* Rh in Fm-3m, (1 0 0) surface, 17.1 Å thick slab, relaxed (1×1) surface cell, cleaved between planes 1.90 Å apart, topmost Rh atom: r²SCAN z − z_bulk (z along the outward surface normal) -0.07 Å, in-plane shift Δr∥ from the bulk lattice site 0.00 Å, Bader charge -0.05 e, minimum Rh-Rh distance 2.627 Å
* hydroxyl-covered (0001) plane of α-phase Al2O3 with 15.3 × 10¹⁴ bridging OH groups per cm², ordered monolayer of the aminosilane C8H21NSi (O-H* + R-SiMe2(NMe2) → O-SiMe2R* + HNMe2, R = butyl), 2-molecule cell, 2.04 molecules/nm²: rev-vdW-DF2 tail gauche bond count 0 per cell, average number of bonds formed with the substrate 1 per molecule, average adsorbate–substrate bond length d(Si–O) 1.67 Å
* N on O's site in amorphous In-Ga oxide (In:Ga = 1:1), at an O site originally bonded to Ga at 1.90 Å, Ga at 1.92 Å, In at 2.24 Å: HSE06 (remark: a learned potential made the glass; not checked against measurements, and a related check on crystals missed; one site in one model; may include the glass's own relaxation; includes a lasting rearrangement of the glass) (+/-) level relative to the valence band maximum 1.92 eV
* polar orthorhombic (Pca21) Hf0.5Zr0.5O2 with La on 3.12% of the cation sites, Al on 3.12% of the cation sites and compensating vacancies on 1.56% of the O sites, stress-free, one quasi-random Hf15Zr15LaAlO63 cell, uniform polarization reversal through the tetragonal structure: LDA (remark: not checked against measurements; the tetragonal structure is distorted) switching barrier Eb 44.5 meV per formula unit, ΔE between final and initial polarization states, E_final − E_initial, with dopants kept on their original sites 24.4 meV per formula unit, spontaneous polarization Ps (half the switched charge along c) 50.4 μC cm⁻²
* isolated system of one neutral chlorine atom and one neutral silver atom, most stable electronic state found: scalar-relativistic r2SCAN energy of the highest occupied orbital at an internuclear distance of 0.25 Å -8.00 eV, energy of the highest occupied orbital at an internuclear distance of 0.3 Å -6.80 eV, energy of the highest occupied orbital at an internuclear distance of 0.35 Å -7.17 eV, energy of the highest occupied orbital at an internuclear distance of 0.4 Å -3.65 eV, energy of the highest occupied orbital at an internuclear distance of 0.45 Å -3.18 eV, energy of the highest occupied orbital at an internuclear distance of 0.5 Å -2.92 eV
* reaction WOF4(g) + 5 SiH3Cl(g) → WSi2(s) + 2 SiF2(g) + SiO(g) + 5 H2(g) + 5 HCl(g): ωB97M(2) with measured sublimation enthalpies and rev-vdW-DF2's formation energy of the solid (remark: the same calculation in ωB97M-V missed its lab check) ΔH_rxn(298 K) 3.26 eV
* S_Ni in δ-Ni2Si(100) (Ni-terminated, 0.7 Å below the surface), axis convention b < a < c, S relaxes away from the substitutional site: r2SCAN+rVV10 on rescaled rev-vdW-DF2 geometries (remark: the same calculation in rev-vdW-DF2 missed its lab check on pure metals; the clean slab may be magnetic; run without spin, though it may be magnetic; metastable, as the impurity lies lower away from the site) energy of substituting sulfur from gaseous H2S less H2 for nickel, with the removed atom going to ferromagnetic solid nickel -0.09 eV
* a-InGaZnO4 cooled at a rate of 270 × 10¹² K/s, O atom (bonded to 2 Ga and 1 Zn; 3.13 Å from the defect) at an O vacancy (charge +2; the missing O was bonded to 2 In, 1 Ga and 1 Zn; nearest metals In at 2.3 Å, Zn at 2.5 Å, In at 3.0 Å, Ga at 3.3 Å and Ga at 3.4 Å): r²SCAN (remark: such values missed their lab check; a learned potential made the glass; includes a lasting rearrangement of the glass) ¹⁷O NMR quadrupolar coupling parameter C_Q 5.03 MHz, EFG tensor asymmetry 0.53
* W at the coincidence interface of Mo(110) with Ti-terminated TiN(111), substituting on the most compressed Mo site, one solute atom per 0.98 nm², matched at 14:13 surface cells, rotated by 0.8°, TiN strained by 0.2% and -2.7%: r²SCAN (remark: not checked against measurements; an idealized interface, with no sites tried inside the TiN) segregation energy ΔE_seg from a bulk Mo substitutional site (negative if bound) 0.00 eV
* CCHCH2CC on the (111) surface of iridium: rev-vdW-DF2 closest C(ads)–Ir(surf) contact 1.92 Å, d_max(C-C) within the adsorbate 1.53 Å, longest C-H bond length in the adsorbate 1.11 Å
* CuAl in C2/m, Cu self-interstitial (Cu(i)), beta = 125°: PBEsol + transition-state theory with r2SCAN vibrations (remark: the same calculation in r2SCAN missed its lab check on diffusion in compounds; the path runs obliquely to this direction) base-10 logarithm of the c-axis defect diffusivity in cm²/s at 300 °C -15.3
* near-interfacial V_O defect containing 2 added H atoms, a-Al2O3 on a-InGaZn4O7, z = 0.2 Å into amorphous InGaZn4O7, with z = 0 at interface 2: HSE06 (remark: one site in one model; a lower structure may be missing; the passivant doesn't stay bonded at the defect; includes a wider rearrangement of the stack; not checked against measurements) Eb (positive = bound) vs. 2 isolated interstitial H atoms 6.9 Å into a-InGaZn4O7, EF at the VBM of a-InGaZn4O7 -0.39 eV, binding energy relative to 2 separated H interstitials 6.9 Å deep in amorphous InGaZn4O7 (positive for binding), with the Fermi level at the a-InGaZn4O7 midgap -0.39 eV
* CoSi2 in Fm-3m, free-standing 0.71 nm thick (100) film, 5 atomic layers, both faces Si-terminated, with 7.1 Cl atoms/nm² adsorbed in an ordered layer on the top face, 300 K, current along [011]: PBEsol on rescaled r2SCAN geometries (remark: not checked against measurements) ballistic conductance per unit width G/W 6.76 G₀/nm, ballistic conductance per unit cross-sectional area 0.740 ×10¹⁵ S/m², ballistic conductance per area normalized to the bulk value 0.920, relative conductivity σ/σ_bulk (constant-τ approximation, same τ for both) 0.750, fraction of the adsorbate-free film's ballistic conductance along the same lattice direction 0.998
* amorphous SiO2 with 4.1 OH per nm², F atom (in a molecule with no bond to the surface; bonded to C; F-C 1.31 Å; one of 4 alike) of intact adsorbed hexafluorobutadiene, coverage 0.69 per nm²: HSE06 ΔSCF on r2SCAN+rVV10 geometries (remark: not checked against measurements; one small patch, and a learned potential made the glass; the surface is metastable, as it has a lower form) shift in fluorine 1s binding energy from that of fluorine bonded to carbon at a distance of 1.31 Å in C4F6 vapour -0.82 eV
* Re on W's site beside O on Se's site in free-standing monolayer 2H-WSe2: HSE06 (remark: a hybrid suits the metal reservoir poorly; not checked against measurements) formation energy when neutral (from hcp Re, O2 gas, bcc W and solid Se) 0.27 eV
* perovskite KNbO3, (001) film at 0% biaxial strain, space group R3m, pseudocubic axes a ≤ b, single domain at 0 K and fixed strain: PBEsol (remark: the same calculation in r2SCAN+rVV10 missed its lab check; the cell is polar, so this may be a frozen ferroelectric's response) mean zero-frequency dielectric permittivity ε(0) 45.6, static out-of-plane permittivity 45.1, static dielectric constant ε0 in the a direction 45.8, static εr along b 45.8, static permittivity εc 45.1